DFT (r2SCAN) gives Sr2NbN3 [Cmc21] a nearest neighbours (Nb–N) of 1.93 Å and a nearest neighbours (Sr–N) of 2.53 Å.

r²SCAN+rVV10 predicts that TiPrCsS4 [P21/m] has a nearest neighbours (Ti–S) of 2.22 Å, a nearest neighbours (Pr–S) of 2.90 Å and a nearest neighbours (Cs–S) of 3.45 Å.

DFT (r2SCAN) gives InZnSr2O5 [Cmc21] a nearest neighbours (Zn–O) of 1.93 Å, a nearest neighbours (In–O) of 2.16 Å and a nearest neighbours (Sr–O) of 2.45 Å.

DFT (r2SCAN) predicts that MoWTa [I4mm] has a nearest neighbours (W–Mo) of 2.73 Å and a nearest neighbours (Ta–Mo) of 2.79 Å.

r²SCAN+rVV10 predicts that MgLaCa2N [P4/mmm] has a nearest neighbours (La–N) of 2.50 Å, a nearest neighbours (Ca–N) of 2.55 Å and a nearest neighbours (Ca–Mg) of 3.57 Å.

r²SCAN+U+rVV10 predicts that AuMn2I8 [C2/m] has a nearest neighbours (Au–I) of 2.66 Å and a nearest neighbours (Mn–I) of 2.74 Å.

DFT (r2SCAN) gives Zr3TiMn8 [P3m1] a nearest neighbours (Mn–Mn) of 2.52 Å, a nearest neighbours (Zr–Mn) of 2.95 Å and a nearest neighbours (Zr–Ti) of 2.95 Å.

r²SCAN+U gives Ni4Li3SbO8 [C2/m] a nearest neighbours (Sb–O) of 1.98 Å, a nearest neighbours (Li–O) of 2.06 Å and a nearest neighbours (Ni–O) of 2.06 Å.

DFT (r2SCAN) gives Y2AgZn16 [R3m] a nearest neighbours (Zn–Zn) of 2.52 Å, a nearest neighbours (Ag–Zn) of 2.66 Å, a nearest neighbours (Y–Zn) of 3.02 Å and a nearest neighbours (Y–Ag) of 3.13 Å.

DFT (r2SCAN) gives Tm4N2S3 [C2/m] a nearest neighbours (Tm–N) of 2.11 Å and a nearest neighbours (Tm–S) of 2.67 Å.

DFT (r2SCAN) predicts that ThNi5 [P6/mmm] has a nearest neighbours (Ni–Ni) of 2.43 Å and a nearest neighbours (Th–Ni) of 2.83 Å.

DFT (r2SCAN) gives V2FeSi [Ama2] a nearest neighbours (V–Fe) of 2.27 Å, a nearest neighbours (V–V) of 2.27 Å and a nearest neighbours (Fe–Si) of 2.53 Å.

DFT (r2SCAN) predicts that AuPdY2 [P21/m] has a nearest neighbours (Y–Pd) of 2.92 Å, a nearest neighbours (Pd–Au) of 2.93 Å and a nearest neighbours (Y–Au) of 2.97 Å.

DFT (r2SCAN) gives InZn3Ag4La2 [P-4m2] a nearest neighbours (Ag–Zn) of 2.57 Å, a nearest neighbours (Ag–In) of 2.75 Å and a nearest neighbours (La–Ag) of 3.33 Å.

r²SCAN+U+rVV10 gives CuNa2Br4 [C2/m] a nearest neighbours (Cu–Br) of 2.44 Å and a nearest neighbours (Na–Br) of 2.86 Å.

r²SCAN+rVV10 gives C14H10O2N2Br2 [P-1] a nearest neighbours (H–O) of 1.00 Å, a nearest neighbours (C–H) of 1.08 Å, a nearest neighbours (C–N) of 1.30 Å, a nearest neighbours (C–O) of 1.34 Å, a nearest neighbours (C–C) of 1.38 Å and a nearest neighbours (C–Br) of 1.91 Å.

r²SCAN+U predicts that TlMnIn2O6 [P1] has a nearest neighbours (Mn–O) of 1.94 Å, a nearest neighbours (In–O) of 2.11 Å and a nearest neighbours (Tl–O) of 2.12 Å.

DFT (r2SCAN) gives Pt7ScCa2Si3 [I-4m2] a nearest neighbours (Pt–Si) of 2.35 Å, a nearest neighbours (Pt–Pt) of 2.86 Å, a nearest neighbours (Sc–Pt) of 2.86 Å and a nearest neighbours (Ca–Pt) of 3.09 Å.

DFT (r2SCAN) predicts that TiTaFe2 [P4/mmm] has a nearest neighbours (Ti–Fe) of 2.61 Å and a nearest neighbours (Ta–Fe) of 2.62 Å.

DFT (r2SCAN) gives Cr2MnK2S6 [C2/m] a nearest neighbours (Mn–S) of 2.37 Å, a nearest neighbours (Cr–S) of 2.42 Å and a nearest neighbours (K–S) of 3.13 Å.

r²SCAN+rVV10 gives CsZnSnBr5 [C2/c] a nearest neighbours (Zn–Br) of 2.41 Å, a nearest neighbours (Sn–Br) of 2.83 Å and a nearest neighbours (Cs–Br) of 3.47 Å.

r²SCAN+U gives CrCa2SrF8 [Pmmm] a nearest neighbours (Cr–F) of 2.14 Å, a nearest neighbours (Ca–F) of 2.23 Å and a nearest neighbours (Sr–F) of 2.47 Å.

DFT (r2SCAN) predicts that ZrPdPt [Cmcm] has a nearest neighbours (Pd–Pd) of 2.72 Å and a nearest neighbours (Zr–Pt) of 2.72 Å.

r²SCAN+rVV10 gives Ag2HgBr3Cl [Cm] a nearest neighbours (Hg–Br) of 2.60 Å, a nearest neighbours (Ag–Cl) of 2.68 Å and a nearest neighbours (Ag–Br) of 2.72 Å.

DFT (r2SCAN) gives MgAg4Zn8 [Pmm2] a nearest neighbours (Zn–Zn) of 2.63 Å, a nearest neighbours (Ag–Zn) of 2.71 Å and a nearest neighbours (Mg–Zn) of 2.71 Å.

DFT (r2SCAN) predicts that CuNO3 [R-3c] has a nearest neighbours (N–O) of 1.27 Å and a nearest neighbours (Cu–O) of 2.16 Å.

DFT (r2SCAN) gives Al2Ru2YB [P4/mmm] a nearest neighbours (Ru–B) of 2.09 Å, a nearest neighbours (Ru–Al) of 2.52 Å and a nearest neighbours (Y–B) of 2.72 Å.

DFT (r2SCAN) gives Ca4Ni3Zn [Pmm2] a nearest neighbours (Ni–Ni) of 2.26 Å, a nearest neighbours (Ni–Zn) of 2.35 Å, a nearest neighbours (Ca–Ni) of 2.84 Å and a nearest neighbours (Ca–Zn) of 3.05 Å.

DFT (r2SCAN) predicts that Al4GaZn3Ba2 [P-4m2] has a nearest neighbours (Ga–Al) of 2.66 Å, a nearest neighbours (Zn–Al) of 2.66 Å and a nearest neighbours (Ba–Al) of 3.43 Å.

DFT (r2SCAN) gives NiSrAs2 [Cmcm] a nearest neighbours (Ni–As) of 2.37 Å and a nearest neighbours (Sr–As) of 3.23 Å.

DFT (r2SCAN) gives SnSr2 [Fm-3m] a nearest neighbours (Sr–Sn) of 3.47 Å.

r²SCAN+rVV10 predicts that Cu2Li2CsBr6 [P-1] has a nearest neighbours (Cu–Br) of 2.40 Å, a nearest neighbours (Li–Br) of 2.57 Å and a nearest neighbours (Cs–Br) of 3.63 Å.